compound	space group	theory	result
tetragonal MgNiO2	I41/amd, no. 141	r2SCAN+U	maximum integrated spin magnetization within an atomic sphere 1.66 μ_B
orthorhombic FeSO4·2H2O	Pccn, no. 56	r2SCAN+U	maximum integrated spin magnetization within an atomic sphere 3.49 μ_B; average spin splitting within 1 eV below the valence band maximum 0.002 eV; mean spin splitting ⟨ΔEs⟩ of the empty bands (lowest 1 eV) 0.003 eV; energy of the lowest competing magnetic order relative to the lowest altermagnetic order 0.1 meV per magnetic atom
Na2USnS4	P2/m	r2SCAN	maximum integrated spin magnetization within an atomic sphere 1.93 μ_B
monoclinic CrAu5	Cm, no. 8	r2SCAN	maximum integrated spin magnetization within an atomic sphere 3.76 μ_B
orthorhombic RbMnP3O9	Pnma, no. 62	r2SCAN+U	maximum integrated spin magnetization within an atomic sphere 4.26 μ_B; average spin splitting within 1 eV below the valence band maximum 0.000 eV; mean spin splitting ⟨ΔEs⟩ of the empty bands (lowest 1 eV) 0.005 eV; energy of the lowest competing magnetic order relative to the lowest altermagnetic order 0.0 meV per magnetic atom
Cu2NiAsO6	C2/c	r2SCAN+U	maximum integrated spin magnetization within an atomic sphere 1.02 μ_B; energy of the lowest competing magnetic order relative to the lowest altermagnetic order -20 meV per magnetic atom
tetragonal CrZrNbO6	P42nm, no. 102	r2SCAN+U	maximum integrated spin magnetization within an atomic sphere 2.44 μ_B; energy of the lowest competing magnetic order relative to the lowest altermagnetic order -0.9 meV per magnetic atom
rhombohedral lithium osmate	R-3c, no. 167	r2SCAN	maximum integrated spin magnetization within an atomic sphere 1.04 μ_B; average spin splitting within 1 eV below the valence band maximum 0.060 eV; mean spin splitting ⟨ΔEs⟩ of the empty bands (lowest 1 eV) 0.067 eV; energy of the lowest competing magnetic order relative to the lowest altermagnetic order 116 meV per magnetic atom